{"compound": "InPdPtLa", "space_group": "R3m", "method": "r²SCAN", "lattice parameter a [Å]": 4.643, "c-axis length [Å]": 14.36, "ρ [g/cm3]": 10.32, "average distance from each atom to its closest neighbor [Å]": 2.828, "minimum nearest-neighbour distance [Å]": 2.754}
{"compound": "LaMg2", "space_group": "P6_3/mmc", "system": "neutral point defect V_Mg (site 1 of 2), supercell of 36 atoms", "method": "rev-vdW-DF2", "electronic DOS in a window of about ±0.4 eV centered on the Fermi energy [states/eV per atom]": 1.115}
{"compound": "MoTiC", "system": "film, in (11-20) orientation,, about 8 Å thick, with hafnium in place of the outermost titanium", "method": "optB88-vdW", "calculated energy band gap [eV]": 0.00}
{"compound": "barium iron tantalate (Ba2FeTaO6)", "space_group": "P4/mmm", "method": "GGA-PBEsol", "remark": "not the ground state", "electronic DOS in a window of about ±0.4 eV centered on the Fermi energy [states/eV per atom]": 0.211, "spin polarisation of the electronic states near the Fermi level [%]": -42.85, "highest spin magnetic moment among all atomic sites [μB]": 3.211}